Q: What does GGA-PBEsol give for O8Si3Sn in Cmmm, #65 (+1.12% [010]/[001] shear strain)?
A: The computed smallest direct gap is 3.322 eV.